Calculated properties

At the GLLB-SC level, SnHgS2 (space group P-3m1) shows an average electron effective mass of 0.38 mₑ. At the HISS level, C2N2H5Cl (space group Cmc21) (remark: doubtful) shows an average electron effective mass of 2.59 mₑ. According to PBEsol, PbGeTeO6 (space group P312, No. 149) has an average electron effective mass of 0.41 mₑ. At the mBJ level, Bi2Ca2SbPO8 (space group Cm, No. 8) (remark: doubtful) shows an average electron effective mass of 1.51 mₑ. According to PBEsol+D3, CsIF (space group I4/mmm) has an average electron effective mass of 0.87 mₑ. According to rVV10, a 2D sheet of beta-tellurium monoiodide (1 layer thick) has an average electron effective mass of 0.34 mₑ. According to PBEsol, Rb2MgCl2I2 (space group I4/mmm) has an average electron effective mass of 0.39 mₑ. According to SCAN, Hf2PbSrO6 (space group Cm, No. 8) has an average electron effective mass of 0.64 mₑ. According to HSE06, Ga5BN6 (space group P-62m) has an average electron effective mass of 0.29 mₑ. At the r²SCAN+D3(BJ)-ATM level, Sn2Hg3Rb2S8 (space group P-1, No. 2) shows an average electron effective mass of 0.32 mₑ. According to r²SCAN, Mg2SeTe (space group R-3m) has an average electron effective mass of 0.26 mₑ. According to HSE06, LuYLi2S4 (space group I-4m2, No. 119) has an average electron effective mass of 0.36 mₑ. At the r²SCAN level, Hg5CdMg4S2Se8 (space group Pm, No. 6) shows an average electron effective mass of 0.07 mₑ. According to rSCAN, Sn5MgTe6 (space group C2/m, No. 12) (remark: doubtful: the gap is so narrow that the bands may be inverted) has an average electron effective mass of 0.22 mₑ. At the r²SCAN level, Pb2SrO2Cl2 (space group C2/m, No. 12) shows an average electron effective mass of 0.58 mₑ. According to PBEsol, SnBa2TeS6 (space group Pmn2_1, No. 31) has an average electron effective mass of 0.66 mₑ. At the PBEsol level, Li2HPS4 (space group P1) (remark: doubtful) shows an average electron effective mass of 1.28 mₑ. According to r²SCAN, BiCaTeSeBr (space group C2/m, No. 12) has an average electron effective mass of 0.28 mₑ. At the r²SCAN level, GaAlAu2Ge2Se8 (space group C2, No. 5) shows an average electron effective mass of 0.14 mₑ. At the LDA level, PtCa2O4 (space group Pbam, No. 55) shows an average electron effective mass of 1.00 mₑ. At the r²SCAN level, TaYSrBaO6 (space group I-4, No. 82) (remark: doubtful) shows an average electron effective mass of 0.86 mₑ. According to PBEsol+D3, LiKCsSb (space group P2_1/m, No. 11) has an average electron effective mass of 0.16 mₑ. According to rVV10, a 2D sheet of ZrHf2S3Se3 (space group P31m, No. 157) (3 ML) has an average electron effective mass of 0.45 mₑ. At the HSE06 level, TlAcSe2 (space group R-3m, No. 166) shows an average electron effective mass of 0.23 mₑ. At the MS-PBEl level, ZnMgCd2Y4As4O4 (space group I-42m, No. 121) shows an average electron effective mass of 1.09 mₑ. According to TASK, HfTeSe4 (space group C2/m, No. 12) (remark: doubtful) has an average electron effective mass of 0.19 mₑ. At the HSE06 level, MnV2Br6 (space group C2/m, No. 12) (remark: not the ground state; doubtful) shows an average electron effective mass of 1.13 mₑ. According to r²SCAN, Ag2GeTe3 (space group Cmc2_1, No. 36) (remark: doubtful: the gap is so narrow that the bands may be inverted) has an average electron effective mass of 0.06 mₑ. According to LDA, Y2SrF8 (space group C2/m, No. 12) has an average electron effective mass of 0.73 mₑ. According to TASK, Al5P2As2Sb (space group R3m, No. 160) has an average electron effective mass of 0.32 mₑ. According to HSE06+D3, tin disulfide (space group R-3m, No. 166) has an average electron effective mass of 0.54 mₑ. According to PBEsol, SnGeSiO6 (space group P312, No. 149) has an average electron effective mass of 0.25 mₑ.